{"formula": "MoO2Cl2/anatase-TiO2(001), clean surface", "case": "molecularly adsorbed at 0.78 per nm²", "xc": "r2SCAN+rVV10", "remark": "partly dissociated, with a bond stretched by over 18%; the real surface's reconstruction is left out; the surface is metastable, as it has a lower form; a bond of the surface opens", "shortest Cl-Ti bond length between adsorbate and surface [Å]": 2.35, "shortest Mo-O bond length between adsorbate and surface [Å]": 1.85, "shortest O-Ti bond length between adsorbate and surface [Å]": 1.83, "largest change in Mo-Cl bond length on adsorption [Å]": 0.426, "largest change in Mo-O bond length on adsorption [Å]": 0.174}